Calculated properties

K1 Na2 S3 [#38] was studied in HSE06@PBE, where its theoretical minimum direct band gap equals 2.732 eV.

Within HSE06, In4 S1 Se1 Te2 [#156] is found to have a theoretical minimum direct band gap of 0.550 eV.

ordered Sn₀.₁₂₅Si₀.₈₇₅ [#215] was studied in rSCAN, where its theoretical minimum direct band gap equals 0.389 eV.

ordered Sn₀.₅Ge₀.₅O₂ [#166] was studied in PBEsol, where its theoretical minimum direct band gap equals 2.015 eV.

strontium hydride bromide (SrHBr) [#129] was studied in GW (G0W0 from PBE), where its theoretical minimum direct band gap equals 5.634 eV.

Within LDA, MgSnGe2O4 [I4mm] is found to have a theoretical minimum direct band gap of 1.550 eV.

Cu2InScO4 [P-31m] was studied in PBEsol, where its theoretical minimum direct band gap equals 1.163 eV.

ordered W₀.₅Mo₀.₅S₂ [#6] (+1% biaxial (001) strain at constant perpendicular cell length) was studied in HSE06@PBE, where its theoretical minimum direct band gap equals 2.121 eV. As measured, unstrained W0.5Mo0.5S2 (alloy, P63/mmc) has a smallest direct gap of 1.86 eV (300 K, A exciton transition energy, exciton binding not added).